Computed values

When Nb$_2$AlSiAs$_2$ in P$\bar{4}$m2 is calculated with DFT-PBEsol, the magnetization M is 0.00 μB per atom.
We ran Boltzmann equation in r2SCAN, with Mg's mass set to 65.4 on spinel MgCo$_2$O$_4$ (temperature: 300, mass of: Mg, mass: 65.4) and found that its r2SCAN Boltzmann-transport lattice thermal conductivity κ$_{lat}$ at 300 K, averaged over x, y and z, with the mass of one element artificially changed is 50.93 W/m-K, its largest principal value of the r2SCAN BTE lattice thermal conductivity tensor at 300 K with the mass of one element artificially altered is 50.93 W/m-K, its smallest principal component of the lattice thermal conductivity tensor at 300 K from the Boltzmann transport equation with r²SCAN and a modified mass for one element is 50.93 W/m-K, its κ$_{lat}$ anisotropy ratio (max/min) at 300 K from the r2SCAN phonon BTE with mass substitution on a single element is 1.00, its mean phonon thermal conductivity of the isotopically pure crystal at 300 K from the Boltzmann transport equation in r2SCAN, with the mass of one element altered is 53.93 W/m-K and its average phonon linewidth-to-frequency ratio at 300 K from the r2SCAN Boltzmann transport equation with the mass of one element modified is 0.32 %.
When Rb$_4$CuCdSnSb in Pmma (temperature: 300) is calculated with DFT-r2SCAN, the κ$_L$ along c at 300 K (r2SCAN-BTE) is 0.31 W/m-K.
When In$_2$Se$_3$ in Cm (carriers: both) is calculated with HSE06 with spin-orbit coupling where it matters, at 300 K, the density of states effective mass for electrons m$_{de}$ with the HSE06 hybrid functional is 1.14 m₀ and the hole density-of-states effective mass (HSE06) is 2.48 m₀.
When Nb$_2$Ni in I4/mcm is calculated with r2SCAN, at 300 K with vibrations, the V(300 K) from r2SCAN with phonon contributions is 15.68 Å³/atom.
We ran DFT-r2SCAN on PtI$_2$ in I4/mmm and found that its B$_0$ is 11 GPa.
When Dy$_5$Ga$_2$Sn$_9$ in Immm is calculated with DFT-r2SCAN, the volume per atom is 25.0 Å³/atom.
When Ba$_3$Pd$_2$Cu$_2$ in R$\bar{3}$m is calculated with r2SCAN+rVV10, the volume per atom is 31.1 Å³/atom.